compound & symmetry & method & remark & energy of mixing from PbO2 and SnO2 in the Pnma structure [meV/atom] \\
\hline
Sn$_3$PbO$_8$ & No. 6 & SCAN & doubtful: it includes the strain energy of another functional's geometry & 12.65 \\